Within DFT-r2SCAN, Rb2NaAgTiTe4 in C222 is found to have a formation energy of -0.98 eV per atom.